Calculated properties

compound, space group, case, functional, strain energy [meV atom⁻¹], average of the two in-plane principal stresses (tension taken as positive) [GPa]
AlB2N3, Imm2, +2% biaxial strain in the (010) plane, r2SCAN, 11.68, 13.03